Computed values

[r2SCAN+rVV10] C₁₂H₁₉Ga [P-1]: 4s orbital population per Ga atom (occupied states) = 0.9, centroid of the occupied Ga 4s PDOS (E_VBM = 0) = -4.93 eV, 4p orbital population per Ga atom (occupied states) = 1.3, centroid of the occupied Ga 4p PDOS (E_VBM = 0) = -2.93 eV, 2p orbital population per C atom (occupied states) = 3.3, centroid of the occupied C 2p PDOS (E_VBM = 0) = -4.01 eV
[r2SCAN+U] AgCoScF6 [P-31c]: 4d orbital population per Ag atom (occupied states) = 10, centroid of the occupied Ag 4d PDOS (E_VBM = 0) = -0.64 eV, 3d orbital population per Co atom (occupied states) = 7.1, centroid of the occupied Co 3d PDOS (E_VBM = 0) = -2.70 eV, 3d orbital population per Sc atom (occupied states) = 1.0, centroid of the occupied Sc 3d PDOS (E_VBM = 0) = -5.00 eV
[r²SCAN] Ti5 W1 Zn4 [P4/mmm]: 3d orbital population per Ti atom (occupied states) = 3.1, Ti 3d-band center vs. EF (occupied states) = -1.52 eV, 5d orbital population per W atom (occupied states) = 5.2, W 5d-band center vs. EF (occupied states) = -1.83 eV, 3d orbital population per Zn atom (occupied states) = 9.9, Zn 3d-band center vs. EF (occupied states) = -7.30 eV
[r²SCAN] Ga1 In5 [Cmmm]: 4p orbital population per Ga atom (occupied states) = 1.7, Ga 4p-band center vs. EF (occupied states) = -3.39 eV